Computed values

| Formula | Case | Functional | Remark | Quadrupole coupling C_Q of ⁶⁷Zn [MHz] |
|---|---|---|---|---|
| InGaZnO₄ in the amorphous phase | Zn atom (bonded to 4 O; to 5 O without the defect; 2.42 Å from the defect) at an O vacancy (charge 0; the missing O was bonded to 2 In, 1 Ga and 1 Zn; nearest metals In at 2.0 Å, In at 2.1 Å, Ga at 2.4 Å, Zn at 2.4 Å and In at 3.2 Å) | LAK on r2SCAN geometries | such values missed their lab check; a learned potential made the glass | -20.6 |